Computed values

We ran GGA-PBEsol on B3 MgTe (+2.4% biaxial (001) strain at constant perpendicular cell length) and found that its static permittivity is 8.3. In experiments on unstrained MgTe (β, wurtzite, P63mc), the static permittivity is 6.1.
When zinc blende BeSe (F$\bar{4}$3m) is calculated with PBEsol+D3(BJ), the static permittivity is 7.6.
We ran GGA-PBEsol on HfSi$_3$C$_4$ (P$\bar{4}$m2) (at the lattice parameters of TiSi$_3$C$_4$) (remark: doubtful) and found that its static permittivity is 13.8.
We ran GGA-PBEsol on InBN$_2$ (P$\bar{4}$m2) (pressure: 4.5 GPa) (remark: doubtful) and found that its static permittivity is 16.9.